DFT results

Si-Si bond cleavage in Si(OH)₃-SiH₃ (a cluster model of silicon) by HF in aqueous solution (no further explicit waters, etchant at 1 mol/L, direct path with no adduct) was studied in ωB97M-V/C-PCM//B3LYP-D4 (remark: this method missed its lab check; the change with temperature is unreliable), where its log10 of the reaction rate per bond in 1/s from the Eyring equation at 80 °C with 1 M etchant equals -12.4.
Within PBE0-D3(BJ)/SMD//B3LYP-D4, H₂F₃⁻-mediated Si–N bond breaking in the Si(NH₂)₂F-NHSiH₃ cluster model of silicon nitride in water (associative pathway, 3 additional explicit waters, etchant concentration 1 mol/L) (remark: this method missed its lab check; the change with temperature is unreliable; probably overstates the barrier, as another protonated group would leave first; ωB97M-V's Si-N barriers are far below those from measured etch rates) is found to have a log10 of the reaction rate per bond in 1/s from the Eyring equation at 80 °C with 1 M etchant of 5.6.
the aqueous cleavage of the Si-O bond of Si(OH)2-O in the ring Si(OH)2O(Si(OH)2O)2 (a cluster model of strained SiO2) by water (associative reaction in pure water with 3 more waters included explicitly) was studied in LC-ωPBE-D3(BJ)/SMD//B3LYP-D4 (remark: this method missed its lab check; the change with temperature is unreliable), where its common logarithm of the transition-state theory (TST) rate per bond per second in pure water at 80 °C equals -0.8 and its common logarithm of the transition-state theory (TST) rate per bond per second in pure water at 160 °C equals -0.1.
Within LC-ωPBE-D3(BJ)/SMD//B3LYP-D4, the aqueous cleavage of the Ga-O bond of Ga(OH)F(H2O)-OGa(OH)2(H2O) (a cluster model of Ga2O3) by OH⁻ (3 further explicit waters, etchant at 1 mol/L, hydrolysis) (remark: this method missed its lab check; the change with temperature is unreliable; the metal has fewer neighbors than in many solids, so may react far more easily than its film; the metal may hold too few waters; ωB97M-V's barriers on metals are below measured ones; forms with a further bridge, which can be much lower, were left out) is found to have a log10 of the reaction rate per bond in 1/s from the Eyring equation at 80 °C with 1 M etchant of 9.0.
Within PBE0-D3(BJ)/SMD//B3LYP-D4, the Si–N bond-breaking reaction between H₃PO₄ and Si(NH₂)₂F-NHSiH₃ (silicon nitride in the cluster approximation) under aqueous conditions (no further explicit waters, etchant at 1 mol/L, associative path) (remark: this method missed its lab check; the change with temperature is unreliable; probably overstates the barrier, as another protonated group would leave first; ωB97M-V's Si-N barriers are far below those from measured etch rates) is found to have a log10 of the reaction rate per bond in 1/s from the Eyring equation at 80 °C with 1 M etchant of 4.9 and a log10 of the reaction rate per bond in 1/s from the Eyring equation at 160 °C with 1 M etchant of 6.5.
hydrolysis of the Ge–Si bond in the SiGe cluster model GeH₂(SiH₃)-SiH₃ by H2O in aqueous solution (direct mechanism in pure water, no adduct, 3 extra explicit H2O) was studied in DLPNO-CCSD(T)/CBS//B3LYP-D4 plus ωB97M-V/SMD solvation (remark: this method missed its lab check; the change with temperature is unreliable; ωB97M-V's barriers for Ge and SiGe are far above those from measured etch rates), where its common logarithm of the transition-state theory (TST) rate per bond per second in pure water at 80 °C equals -19.5 and its common logarithm of the transition-state theory (TST) rate per bond per second in pure water at 160 °C equals -14.7.
Si–O bond cleavage in Si(OSiH₃)F₂-OSiH₃ (a cluster model of SiO₂) by H₂SO₄ in aqueous solution (explicit solvation by 3 extra waters, 1 molar etchant in preassociated form, associative channel) was studied in LC-ωPBE-D3(BJ)/SMD//B3LYP-D4 (remark: this method missed its lab check; the change with temperature is unreliable), where its log10 of the pseudo-first-order Eyring rate constant per bond in s⁻¹ at 80 °C and 1 mol/L preassociated etchant equals 0.7 and its log10 of the pseudo-first-order Eyring rate constant per bond in s⁻¹ at 160 °C and 1 mol/L preassociated etchant equals 1.0.
the combined attack of HF and H₃O⁺ on a Sc(OH)₂(H₂O)-NHSc(OH)₂(H₂O) cluster representing ScN with Sc–N bond rupture in aqueous medium (3 additional explicit water molecules, 1 M preassociated etchant, incoming ligand binds to the metal first) was studied in ωB97M-V/C-PCM//B3LYP-D4 (remark: this method missed its lab check; the change with temperature is unreliable; rough, as its top isn't a saddle; the metal has fewer neighbors than in many solids, so may react far more easily than its film; the metal may hold too few waters; ωB97M-V's barriers on metals are below measured ones; forms with a further bridge, which can be much lower, were left out), where its log10 of the pseudo-first-order Eyring rate constant per bond in s⁻¹ at 80 °C and 1 mol/L preassociated etchant equals 1.0.
OH⁻ attack on a Si(NH₂)₃-CH₂SiH₃ cluster representing SiCN with Si–C bond rupture in aqueous medium (associative pathway, 3 additional explicit waters, etchant concentration 1 mol/L) was studied in LC-ωPBE-D3(BJ)/SMD//B3LYP-D4 (remark: this method missed its lab check; the change with temperature is unreliable), where its log10 of the reaction rate per bond in 1/s from the Eyring equation at 80 °C with 1 M etchant equals -6.6.
Within r2SCAN-D4/SMD//B3LYP-D4, the breaking of the Si-N bond by F⁻(aq) in silicon nitride modeled as the cluster Si(NH₂)₃-N(SiH₃)₂ (associative pathway, 3 additional explicit waters, etchant concentration 1 mol/L) (remark: this method missed its lab check; the change with temperature is unreliable; ωB97M-V's Si-N barriers are far below those from measured etch rates) is found to have a log10 of the reaction rate per bond in 1/s from the Eyring equation at 80 °C with 1 M etchant of 0.3.
the reaction of the F⁻ anion with VO(OH)₂–OVO(OH)₂ (model compound for V₂O₅) that cleaves the V–O linkage in water (3 additional explicit H₂O, etchant at 1 mol L⁻¹, path starting with binding of the new group at the metal center) was studied in PBE0-D3(BJ)/SMD//B3LYP-D4 (remark: this method missed its lab check; the change with temperature is unreliable; the metal has fewer neighbors than in many solids, so may react far more easily than its film; the metal may hold too few waters; ωB97M-V's barriers on metals are below measured ones; forms with a further bridge, which can be much lower, were left out), where its log10 of the reaction rate per bond in 1/s from the Eyring equation at 80 °C with 1 M etchant equals 6.0.
the aqueous cleavage of the Si-N bond of Si(SiH3)(NH2)2-NHSiH3 (a cluster model of silicon-rich nitride) by F⁻ (associative pathway, 3 additional explicit waters, etchant concentration 1 mol/L) was studied in r2SCAN-D4/SMD//B3LYP-D4 (remark: this method missed its lab check; the change with temperature is unreliable; the vibrations don't confirm a saddle; ωB97M-V's Si-N barriers are far below those from measured etch rates), where its log10 of the reaction rate per bond in 1/s from the Eyring equation at 80 °C with 1 M etchant equals 0.9.